Simulation summary

- PtSSe (No. 12), atomically thin sheet, 2L: r²SCAN+D3(BJ) energy of cleavage 0.45 J/m2
- MgCdRh$_8$Zn$_4$Ge$_2$ (No. 139): HSE12s D(E) averaged from about 0.4 eV below to about 0.4 eV above E$_F$ 0.252 states/eV per atom, mixing enthalpy with respect to P4/mmm MgRh$_4$Zn$_2$Ge and P4/mmm CdRh$_4$Zn$_2$Ge 2.365 meV atom⁻¹
- rutile ruthenia, (110) face, 15.8 Å thin film: HSEsol (remark: doubtful: it includes the strain energy of another functional's geometry) surface energy γ 1.80 J/m2
- RuCo$_5$Cu$_2$ (No. 71): vdW-DF2 net magnetization 0.96 μ_B/atom
- MgHg$_2$Zn$_2$Se$_5$ (No. 119): PBEsol volume 25.6 Å³/atom
- Ti$_4$TaV$_3$Si$_8$ (No. 25), neutral antisite vanadium on the titanium sublattice (site 4 of 4), 32-atom supercell, referenced to the pure elements: r2SCAN E$_f$ 0.44 eV
- Sc2AgGa (P4/mmm), (110) surface, 9.3 Å film: r2SCAN vacuum work function 3.79 eV
- Ga7P6As (Cm), S substituting for P (site 4 of 6), 1 in 12: r2SCAN lattice parameter a 12.82 Å, cell parameter along the b axis 3.917 Å, cell parameter along the c axis 11.60 Å, average of the 4 shortest interatomic distances from the doping site 2.447 Å, volume change per atom 0.654 %
- Ni$_3$Ga$_2$Al (No. 164), (10$\bar{1}$0) face, 10.5 Å thin film: r²SCAN+rVV10 D(E) averaged from about 0.2 eV below to about 0.2 eV above E$_F$ 0.485 states/eV per atom
- Sc$_3$AgAl$_3$Ge$_2$ (No. 189), (10$\bar{1}$0) face, 17.5 Å thin film: r2SCAN average nearest-neighbor distance ⟨d$_{NN}$⟩ 2.670 Å, film thickness measured between the outermost atomic centers 16.26 Å, smallest interatomic separation 2.586 Å
- Ta$_2$MnRu (No. 123), (110) face, 8.7 Å thin film: optPBE-vdW (remark: doubtful: it includes the strain energy of another functional's geometry) surface energy γ 2.45 J/m2
- zirconium disulphide (No. 12), neutral antisite sulfur on the zirconium sublattice (SZr) (site 2 of 2), supercell size: 36 atoms, chemical potential limit: S-rich: HSE06 (remark: doubtful: it includes the strain energy of another functional's geometry) E$_f$ 2.14 eV
- barium molybdate(VI) (No. 11), (001) face, 14.9 Å thin film: HLE17 E$_{vac}$ − E$_{CBM}$ 3.03 eV
- Mg$_3$Y$_2$Si$_3$N$_8$ (No. 6), neutral hydrogen interstitial ($\mathrm{H_{i}}$), 32-atom supercell, referenced to the pure elements: PBEsol E$_f$ 0.35 eV
- Si11C (P3m1), Ge substituting for C, 1 in 4: r²SCAN+SOC D(E) averaged from about 0.4 eV below to about 0.4 eV above E$_F$ 0.070 states/eV per atom
- SrBF5 (Amm2): HSE06 volume 12.7 Å³/atom
- LaRuSi$_2$ (No. 11): HSE06 calculated bandgap energy 0.00 eV
- NaScS$_2$ (No. 166), (11$\bar{2}$0) face, 3.7 Å thin film: HISS ionization energy 6.87 eV
- BeLa$_3$AlS$_7$ (No. 173), substitutional bismuth on the sulfur site (BiS) (site 1 of 3), site fraction 1/28: HSE06 calculated widest band gap in the vicinity of the Fermi level 1.158 eV, calculated energy gap between occupied and unoccupied states 0.571 eV, total magnetic moment per cell 1 Bohr magnetons, largest single-site spin moment (m$_{max}$) 0.344 Bohr magnetons
- TaTi$_5$O$_{12}$ (No. 12), neutral titanium vacancy defect (VTi) (site 3 of 3), 36 atoms/cell: r2SCAN D(E) averaged from about 0.4 eV below to about 0.4 eV above E$_F$ 0.337 states/eV per atom
- AuIn$_2$SnBi (No. 156): TM (remark: doubtful: it includes the strain energy of another functional's geometry) E$_{form}$ -0.01 eV/atom
- cubic columbium carbide: r²SCAN+D3(BJ)-ATM D(E) averaged from about 0.4 eV below to about 0.4 eV above E$_F$ 0.366 states/eV per atom
- iron diindium tetraselenide (No. 82), substitutional copper on the iron site (CuFe), site fraction 1/5: PBEsol substitutional energy -0.53 eV
- Bi2Al4O9 (Pbam), In substituting for Al (6-fold site), 1 in 8: PBEsol substitutional energy 4.44 eV
- Mg$_2$YPd$_5$ (No. 139), substitutional lead on the magnesium site (PbMg), site fraction 1/8: r²SCAN+rVV10 D(E) averaged from about 0.4 eV below to about 0.4 eV above E$_F$ 0.318 states/eV per atom
- Mg$_{15}$Sb (No. 187), substitutional copper on the magnesium site (CuMg) (site 2 of 5), site fraction 1/45: optB88-vdW (remark: doubtful: it includes the strain energy of another functional's geometry) substitutional energy 0.22 eV
- Ag2MnI4 (P-42m), Cu substituting for Mn, 1 in 4: r²SCAN+D3(BJ) lattice parameter a 6.412 Å, cell parameter along the c axis 6.036 Å, average of the 4 shortest interatomic distances from the doping site 2.687 Å, volume change per atom -1.886 %
- Sn4Ge6SiC (Cm): optB86b-vdW (remark: doubtful: it includes the strain energy of another functional's geometry) E$_{form}$ 0.24 eV/atom
- Ca$_3$Cu$_2$Ga$_9$ (No. 71): TM (remark: doubtful: it includes the strain energy of another functional's geometry) E$_{form}$ -0.42 eV/atom
- PdAuSn$_6$Sb$_2$ (No. 5), (100) face, 11.6 Å thin film: MGGAC (remark: doubtful: the cells may differ in a second way, such as a distortion that only some of them made, so their differences needn't come from the stated change) vacuum work function 4.43 eV
- Zn$_3$CdO$_8$ (No. 148): DD-r²SCANH calculated bandgap energy 5.07 eV
- In$_8$MgSe$_7$ (No. 156), two solute atoms far from each other: rVV10 calculated energy gap between occupied and unoccupied states 0.000 eV